Calculated properties

r2SCAN+rVV10 predicts that InSbSe [P21/m] has a computed excess of a free layer's least direct gap over its band gap of 0.17 eV, a depth of a free layer's highest filled level below the vacuum's of 5.69 eV, a step in the vacuum level across a free layer of 0.00 eV, a computed excess of a free layer's band gap over the crystal's of 1.23 eV and a net moment of a free layer of 0 μB per nm².

r2SCAN+rVV10 gives Nb4H3Se2S6 [P63/mmc, no. 194] a computed excess of a free layer's least direct gap over its band gap of 0.73 eV, a depth of a free layer's highest filled level below the vacuum's of 6.24 eV, a step in the vacuum level across a free layer of 0.00 eV, a computed excess of a free layer's band gap over the crystal's of 0.48 eV and a net moment of a free layer of 2.6 μB per nm².